Simulation summary

formula  space group  case  theory  nearest-neighbour Gd–As distance, charge state 0 [Å]  displacement of Gd from the lattice site in charge state 0 [Å]
ordered AlSb0.125As0.875  F-43m  Gd on the Al site, ordered alloy, 16e Wyckoff site, 4-fold As coordination, average bond length 2.48 Å  DD-RSH-CAM  2.76  0.09